Calculated properties

- arsenic vacancy near the Al2O3/In0.5Ga0.5As(110) interface, 5.0 Å into the In0.5Ga0.5As from interface 1, the upper (110) face of In0.5Ga0.5As against Al2O3, at a site bonded to 2 Ga + 2 In: DFT-HSE06 (remark: one site in one model; one charge is only metastable; includes a wider rearrangement of the stack; not converged with the cell's size; this method missed its lab check) transition level above valence band of In0.5Ga0.5As (-1/-2) 1.08 eV, transition level below conduction band of In0.5Ga0.5As (-1/-2) -0.56 eV, transition level above valence band of amorphous Al2O3 (-1/-2) 5.14 eV, transition level below conduction band of amorphous Al2O3 (-1/-2) 0.30 eV, transition level above valence band of In0.5Ga0.5As (-1/-3) 0.98 eV, transition level below conduction band of In0.5Ga0.5As (-1/-3) -0.46 eV
- V_In near the interface of coherently strained In0.5Ga0.5As on InP(001), 0.8 Å into the InP from interface 1, at a site bonded to 2 As + 2 P: TASK (remark: one site in one model; the defect moves or rebonds away from this site; not converged with the cell's size; the same calculation in HSE06 missed its lab check) transition level above valence band of In0.5Ga0.5As (+1/-2) 0.32 eV